First-principles data

PBEsol run on ScNiO3 [R3], on the lattice of GaNiO3 (remark: doubtful: the cells may be in different spin or electronic states, so their differences needn't come from the stated change) finished: magnetic moment per atom = 0.20 μ_B/atom
r2SCAN run on Ca4Ni3F14 [P-62m] finished: magnetic moment per atom = 0.10 μ_B/atom
WC run on tetragonal WFeZn2 [No. 123], on the lattice of CrFeZn2 finished: magnetic moment per atom = 0.47 μ_B/atom
r2SCAN run on Bi2RuFeO6 [R3], +3.6% uniaxial strain along [0001] finished: magnetic moment per atom = 0.48 μ_B/atom
PBE+U run on CdCoVO4 [Pmmn] finished: magnetic moment per atom = 0.57 μ_B/atom
PBE run on GdZn2 [P6/mmm], at 3 GPa finished: magnetic moment per atom = 2.57 μ_B/atom
PBE run on tetragonal RuCoSnAl [No. 99], +2% biaxial strain in the (001) plane, other dimensions held finished: magnetic moment per atom = 0.11 μ_B/atom
r2SCAN run on austenite (Fe) (remark: not the ground state) finished: magnetic moment per atom = 2.79 μ_B/atom [expt.: Fe (fcc, Fm-3m): saturation moment per atom = 2.5 μB (film, metastable fcc, epitaxial, high-spin, lattice constant 3.65 A)]